{"compound": "L12 Cu3Pt", "system": "point defect V(Pt)^0, periodic cell with 32 atoms", "method": "r2SCAN meta-GGA", "average outward breathing displacement of the defect's nearest neighbours [Å]": -0.046, "displacement d_max of the most displaced host atom [Å]": 0.046}
{"compound": "InNi4Ca2Sb3", "space_group": "No. 115", "system": "point defect Sb(Ni)^0 (site 2 of 3), periodic cell with 30 atoms", "method": "r2SCAN meta-GGA", "average outward breathing displacement of the defect's nearest neighbours [Å]": 0.306, "displacement d_max of the most displaced host atom [Å]": 0.559}
{"compound": "Nb2Ti2CN3", "space_group": "No. 123", "system": "point defect Nb(Ti)^0 (next to 6 N), periodic cell with 32 atoms", "method": "r2SCAN meta-GGA", "average outward breathing displacement of the defect's nearest neighbours [Å]": 0.053, "displacement d_max of the most displaced host atom [Å]": 0.055}
{"compound": "CuAg6", "space_group": "No. 148", "system": "point defect Cu(Ag)^0, periodic cell with 28 atoms", "method": "r2SCAN meta-GGA", "average outward breathing displacement of the defect's nearest neighbours [Å]": -0.045, "displacement d_max of the most displaced host atom [Å]": 0.070}
{"compound": "Sb3AsTe3", "space_group": "No. 12", "system": "point defect Te(Sb)^0 (site 3 of 3), periodic cell with 42 atoms", "method": "r2SCAN+D3(BJ)", "average outward breathing displacement of the defect's nearest neighbours [Å]": 0.049, "displacement d_max of the most displaced host atom [Å]": 0.121}
{"compound": "Cs4SSe", "space_group": "R-3m", "system": "neutral Cs vacancy (10-fold site), 24-atom cell", "method": "r2SCAN meta-GGA", "average outward breathing displacement of the defect's nearest neighbours [Å]": -0.086, "displacement d_max of the most displaced host atom [Å]": 0.279}
{"compound": "Ba2SrZn2Ga2", "space_group": "R-3m", "system": "neutral Ba-on-Sr antisite, 28-atom cell", "method": "r2SCAN meta-GGA", "average outward breathing displacement of the defect's nearest neighbours [Å]": 0.070, "displacement d_max of the most displaced host atom [Å]": 0.088}
{"compound": "NiPt9Ta2", "space_group": "No. 123", "system": "point defect Pt(Ta)^0, periodic cell with 24 atoms", "method": "r2SCAN meta-GGA", "average outward breathing displacement of the defect's nearest neighbours [Å]": 0.029, "displacement d_max of the most displaced host atom [Å]": 0.109}
{"compound": "GaNaAs", "space_group": "No. 12", "system": "point defect Ga(As)^0, periodic cell with 36 atoms", "method": "r2SCAN meta-GGA", "average outward breathing displacement of the defect's nearest neighbours [Å]": -0.022, "displacement d_max of the most displaced host atom [Å]": 0.191}
{"compound": "BiAuSr2O6", "space_group": "No. 12", "system": "point defect V(Au)^0, periodic cell with 50 atoms", "method": "HSE06 hybrid DFT", "average outward breathing displacement of the defect's nearest neighbours [Å]": 0.118, "displacement d_max of the most displaced host atom [Å]": 0.164}
{"compound": "Ga4Ba3Si2", "space_group": "No. 12", "system": "point defect V(Si)^0, periodic cell with 27 atoms", "method": "r2SCAN meta-GGA", "average outward breathing displacement of the defect's nearest neighbours [Å]": 0.065, "displacement d_max of the most displaced host atom [Å]": 0.083}
{"compound": "Al2Pd5La", "space_group": "No. 139", "system": "point defect V(Al)^0, periodic cell with 32 atoms", "method": "r2SCAN meta-GGA", "average outward breathing displacement of the defect's nearest neighbours [Å]": -0.037, "displacement d_max of the most displaced host atom [Å]": 0.059}